Formula; Space group; System; Method; Remark; Energy of formation for net charge +2 with the electron chemical potential at the VBM [eV]; Energy of formation for net charge +1 with the electron chemical potential at the VBM [eV]; Energy of formation for net charge 0 with the electron chemical potential at the VBM [eV]; Energy of formation for net charge -2 with the electron chemical potential at the VBM [eV]
Na₂Ge₃P₃; C2/m; vacant Ge site, 4i site, fractional coordinates 0.33, 0, 0.24, growth regime where this defect forms most readily; r2SCAN with HSE06 band edges; further charges may be stable; 1.48; 1.40; 1.45; 4.90